First-principles data

| Compound | Symmetry | Case | Theory | Remark | Result |
|---|---|---|---|---|---|
| Si(001)-2×1 with H termination | - | neutral N atom on Si's site, in-plane supercell area of 2.36 nm² | r²SCAN+rVV10 | includes a rearrangement of the surface; its k-points omit Γ, so the gap may be too wide | highest occupied level of the slab (with N in the fourth atomic layer (under a dimer row), relative to vacuum) -4.84 eV; lowest unoccupied level of the slab (with N in the fourth atomic layer (under a dimer row), relative to vacuum) -3.90 eV; highest occupied level of the slab (with N in the sixth atomic layer, relative to vacuum) -4.84 eV; lowest unoccupied level of the slab (with N in the sixth atomic layer, relative to vacuum) -3.97 eV |
| gaseous GaHI | - | name: hydridoiodogallium | ωB97M-V//ωB97X-D3(BJ) | not checked against measurements; probably a little low, as the bonds to iodine come out too short | vertical EA 1.56 eV; anion VDE 2.60 eV |
| gas-phase dissociative ionization e⁻ + PH2(vinyl) → PH(vinyl) + H⁺ + 2 e⁻ | - | - | B2GP-PLYP-D3(BJ)//ωB97X-D3(BJ) | not checked against measurements | thermochemical onset at 0 K 16.74 eV |
| electron-impact fragmentation of AgCl(CO) gas into the anion AgCl⁻ and the cation CO⁺ | - | - | r²SCAN-D4//ωB97X-D3(BJ) | not checked against measurements | thermochemical onset at 0 K 13.57 eV |
| gaseous bis(1-dimethylamino-2-propoxo)nickel (Ni(dmap)2) | - | Ni atom (bonded to 2 O and 2 N), isolated molecular species | r²SCAN+rVV10 | - | Ni-O bond distance 1.83 Å; Ni-N bond distance 1.92 Å |
| Ru (single atom) / free-standing pristine 1L 1H-TaS2 | - | - | RPBE on rev-vdW-DF2 geometries | the same calculation in r2SCAN+rVV10 missed its lab check | E_sheet + E_free atom − E_sheet+atom at the most stable site 4.89 eV; transition-state energy for penetration relative to the free atom -1.86 eV |
| clean (-111)-oriented monoclinic HfO2 surface | - | N atom (bonded to 2 C and Hf, and to Hf of the surface; N-C 1.47 Å, N-Hf 2.28 Å, N-surface Hf 2.29 Å) of intact adsorbed HfCp(NMe2)3, adsorbate coverage of 0.76 per nm² | PBEsol ΔSCF on r²SCAN+rVV10 geometries | its lab check passed, but had no case like this | BE(N 1s) relative to E_vac of the surface prior to adsorption (single-line experimental calibration) 403.11 eV |
| H_i in a-In-Ga-Zn-O (In:Ga:Zn = 4:2:3) | - | two H–In bonds (1.87 Å, 1.93 Å), first O neighbour of H at 2.35 Å, defect in the -1 charge state | r2SCAN | a learned potential made the glass; this method's wavenumbers just missed their lab check | highest harmonic wavenumber of H 1559 cm-1; net charge on H by Bader partitioning -0.45 e |
| reaction NiCp(NO)(g) + Si2H6(g) → NiSi2(s) + 1/3 CpH(g) + 2/3 C2H2(g) + HCN(g) + CO(g) + 10/3 H2(g) | - | - | r²SCAN+rVV10//rev-vdW-DF2 | this method missed its lab check, putting depositions too far uphill | reaction energy from total electronic energies 0.23 eV; free energy change of the reaction at 200 °C, 1 bar of each gas -2.80 eV; free energy change of the reaction at 300 °C, 1 bar of each gas -3.36 eV; free energy change of the reaction at 400 °C, 1 bar of each gas -3.92 eV |
| alpha-quartz silicon dioxide | - | pair made of fluorine in an interstitial position and arsenic incorporated on the silicon sublattice (F(i)–As(Si)), most stable geometry for each charge state | HSE06 | the supercell may bias an open shell's anisotropy; not checked against measurements | lowest diagonal component of the elastic dipole tensor in its principal axes, for charge state +1 and a Fermi level at the valence band edge (positive if it swells the crystal) -1.6 eV; P_2 (principal elastic dipole components ordered P_1 ≤ P_2 ≤ P_3, positive = expansive), q = +1, E_F = E_VBM 1.3 eV; maximum eigenvalue of the elastic dipole tensor P_ij for q = +1 and E_F = E_VBM (positive = expansive) 2.6 eV |
| reaction InH2(NH3)⁺(g) → InH(NH3)⁺(g) + H(g) | - | - | ωB97M-V//ωB97X-D3(BJ) | not checked against measurements | ΔE_diss(0 K) 3.01 eV |
| a-In–Ga–Zn–O with cation ratio In:Ga:Zn = 2:1:3 | - | O atom (bonded to 2 In and 2 Ga; 2.54 Å from the defect) at interstitial H (charge -1; as a hydroxyl; nearest metals Zn at 2.4 Å, Ga at 2.5 Å, In at 2.7 Å, In at 2.7 Å and In at 2.7 Å) | HSE06 on r²SCAN geometries | such values missed their lab check; a learned potential made the glass; metals trap two of the electrons, and in HSE06 such forms are almost never as stable as charge +1; includes a lasting rearrangement of the glass | oxygen-17 quadrupolar coupling C_Q 1.87 MHz |
| beta-Ga2O3 | C2/m | As on O's site, on the O site with 3 Ga neighbours at a mean 1.91 Å, net spin 0 μB at charge +3 and 1 μB at charge +2, in a metastable form at charge +3 | HISS | it has rearranged away from the named sites; one charge is never the lowest (negative U); this method missed its lab check | trap level E_t − E_v (+2/+3) 3.18 eV; trap depth E_c − E_t (+2/+3) 2.21 eV |
| amorphous Si3N4 (NH2: 4.3 nm⁻², NH: 4.3 nm⁻²) | - | Cl atom (bonded to Si; accepting an H bond from N; one of 2 alike) of intact adsorbed SiCl4, adsorbate coverage of 0.86 per nm² | r²SCAN+rVV10 | one small patch, and a learned potential made the glass; the surface is metastable, as it has a lower form; a bond of the surface opens | Cl-Si bond distance 2.08 Å; r(H···A) as hydrogen-bond acceptor from N–H 2.57 Å; z coordinate relative to the highest non-hydrogen atom of the slab without adsorbate 1.2 Å |
| iridium–lead neutral-atom pair in isolation | - | vs. E_cm, classical scattering on the repulsive part of V(r), lowest state found | scalar-relativistic MP2 | not checked against measurements | momentum-transfer cross section at 100 eV 6.03 Å²; momentum-transfer cross section at 300 eV 4.04 Å² |
| m-zirconium oxide | - | rhodium incorporated on the zirconium sublattice (Rh(Zr)), most stable geometry for each charge state | HSE06 | not checked against measurements | trace of the relaxation volume tensor for q = -1, E_F at the VBM -1.2 Å3; relaxation volume at charge -1, Fermi level at the bottom of the conduction band -0.6 Å3; linear strain dependence of the formation energy under in-plane biaxial tension on (001), defect charge -1, Fermi level pinned at the valence band edge 36 meV/%; strain derivative of the defect formation energy under uniaxial tension along [100], charge state -1, Fermi level at the VBM -35 meV/% |